First-principles data

The (0 0 1) face of cubic indium (In) (space group Im-3m) (slab thickness = 7.4 Å) was studied in r2SCAN meta-GGA, where its mean nearest-neighbor separation equals 3.219 Å, its film thickness (nucleus to nucleus) equals 5.443 Å and its closest atom–atom distance equals 3.216 Å. The (0001) face of low quartz (silica) (slab thickness = 12.7 Å) was studied in DFT (PBEsol), where its calculated band gap equals 3.77 eV. As measured, bulk SiO2 (quartz, P3121) has a band gap of 9.0 eV (approximate). The (11-20) surface of LuGaO3 (space group R3c) (8.1 Å film) was studied in DFT (PBE), where its surface energy γ equals 1.03 J/m². A two-dimensional (2D) nanosheet of Sn3PbSe4 (tin lead selenide) was studied in MACE-MPA-0 (machine-learned potential), where its formation energy from the elements equals -0.43 eV atom⁻¹. Within DFT-LDA, the (11-20) surface of ScBC (space group P63/mmc) (7.3 Å film) (remark: doubtful: it includes the strain energy of another functional's geometry) is found to have a surface energy γ of 2.99 J/m². A two-dimensional (2D) nanosheet of boron nitride (BN) was studied in SevenNet-l3i5 (machine-learned potential), where its in-plane ⟨Y_2D⟩ equals 241.4 N/m. The (11-20) face of rhombohedral CuZnSe2 (copper zinc selenide) (space group R3m) (slab thickness = 3.9 Å) was studied in PBE+D3(BJ), where its density of states within about 0.2 eV of the Fermi energy equals 0.820 states/eV per atom. Within HSE06 hybrid DFT, the (11-20) surface of LiSbTe2 (space group R-3m) (8.5 Å film) is found to have an EA of 3.91 eV. Within HSE06 hybrid DFT, a sheet of AlCl3 (space group C2/m) (1 layer) (remark: doubtful: the step to a band edge, which was taken from another method's bands, may not hold here) is found to have an ionization potential of 8.87 eV. Within DFT (PBEsol), the neutral point defect V_Ti in trigonal TaNbTiN3 (tantalum niobium titanium nitride) (space group P3) (cell size N_atoms = 36) is found to have a density of states within about 0.4 eV of the Fermi energy of 0.300 states/eV per atom. The point defect C_N (next to 2 Al) in monoclinic YScAl4N6 (yttrium scandium aluminum nitride) (space group Cm) (8.33% C substitution) was studied in DFT-LDA, where its M_tot per cell equals 1 Bohr magnetons and its largest local magnetic moment (spin contribution) equals 0.385 Bohr magnetons. The neutral point defect V_N (site 8 of 8) in monoclinic ordered Ga0.125Al0.875N (space group Cm) (32 atoms per supercell, pure elements as reference) was studied in DFT-LDA, where its ΔE_f equals 6.27 eV. The neutral point defect In_Sn in orthorhombic In2CdSnO4 (indium cadmium tin oxide) (space group Pmm2) (cell size N_atoms = 32) was studied in DFT (PBEsol), where its density of states within about 0.4 eV of the Fermi energy equals 0.195 states/eV per atom. Within r2SCAN meta-GGA, the point defect Sn_Al (next to 6 Al and 6 Nb) in hexagonal TiNbAlC (titanium niobium aluminum carbide) (space group P-6m2) (site fraction 1/8) is found to have a density of states within about 0.4 eV of the Fermi energy of 0.358 states/eV per atom. The point defect Au_Cu in C11b CuZr2 (site fraction 1/9) was studied in PET-OMat-S (machine-learned potential), where its substitution energy E_sub equals -0.81 eV. Within DFT (PBE), the (1 0 0) face of tetragonal C1 N2 Nb4 (space group I4/mmm) (slab thickness = 11.1 Å) is found to have an E_vac − E_F of 3.38 eV. rhombohedral ZrBe5 intermetallic (space group R32) was studied in DFT (PBE), where its formation energy from the elements equals 0.35 eV atom⁻¹. The (0 0 1) face of orthorhombic Hf2ZrMoPb2 intermetallic (space group Immm) (slab thickness = 15.1 Å) was studied in DFT (PBE), where its calculated band gap equals 0.00 eV. Nowotny–Juza lithium zinc arsenide was studied in DFT (PBEsol), where its V/N equals 17.0 Å³ per atom. Within rSCAN, the (0 0 1) face of B1 zirconium carbide (slab thickness = 14.0 Å) is found to have a density of states within about 0.2 eV of the Fermi energy of 0.151 states/eV per atom. Within PBE+D3(BJ), monoclinic Sb1 Sc1 Te3 (space group P2/m) is found to have an a of 7.258 Å, a b of 4.137 Å, a unit-cell edge length c of 10.38 Å, a mass per unit volume of 6.037 g/cc, a mean nearest-neighbor separation of 2.913 Å and a conventional unit-cell parameter β of 104.0 deg. Within PBE+D3(BJ), the (1 0 0) face of orthorhombic rubidium trisulfide (Rb2S3) (space group Cmc2_1) (slab thickness = 7.4 Å) is found to have an EA of 2.75 eV. The (110) surface of chalcopyrite AgGaSe2 (space group I-42d) (4.2 Å film) was studied in PBE0@PBE, where its EA equals 3.16 eV. Within DFT (PBEsol), the (1 1 0) face of C1b MnPtSb (slab thickness = 4.3 Å) is found to have a surface energy γ of 1.22 J/m².